Calculations on Cu2HfIn in P63/mmc with r2SCAN yield an ε2^inter(3 eV) of 13 and an ε2^inter(5 eV) of 11.